Computed values

Si₂Ge-back-bonded Ge dangling bond near the interface of SiO2 with strain-free Si0.25Ge0.75(001), 0.9 Å into the Si0.25Ge0.75 from interface 1, total charge 0, reaction: Ge-H + H′2 → Ge-H′ + HH′
functional: r²SCAN
remark: one path at one site in one model; the products have a lower arrangement; only H's modes are counted; the same calculation in HSE06 missed its lab check
ΔE_ZPE‡ (forward, H): -0.049 eV
zero-point correction to the forward migration or reaction barrier for ²H: -0.035 eV
change in reverse barrier height due to zero-point energy, H case: -0.110 eV
ZPVE correction to the reverse reaction barrier with D: -0.078 eV
ΔZPE of reaction for H: 0.061 eV
change in reaction energy due to zero-point energy, deuterated: 0.043 eV